First-principles data

crystal  space group  case  method  remark  result
MoSeTe  P-3m1  sheet, 1 layer  GGA-PBE  doubtful  CBM depth below vacuum 4.2 eV
α-cristobalite SiO2  P43212  (001) surface, 7.0 Å film  GGA-PBEsol  -  mean nearest-neighbour distance 1.594 Å; separation of the film's two opposite outermost atomic planes 6.104 Å; min. internuclear distance 1.529 Å
Ge4PdPt3  Pm, No. 6  -  WC  doubtful: it includes the strain energy of another functional's geometry  enthalpy of mixing ΔH_mix from the Pnma end members PtGe and PdGe -8.637 meV atom⁻¹
NiScSi  Pnma, No. 62  Hf dopant on a Sc site (HfSc), 12.5% Hf  GGA-PBE  -  near-Fermi-level density of states (DOS, window half-width ≈ 0.4 eV) 0.539 states/eV per atom